We ran r2SCAN+D3(BJ)-ATM on Al replacing Si (Al_Si) in Mg2N4SiSn (space group I-4) (doped at 1 in 4, biaxially strained by -1.5% in the (001) plane) (remark: doubtful: it includes the strain energy of another functional's geometry) and found that its substitution energy E_sub is 2.34 eV.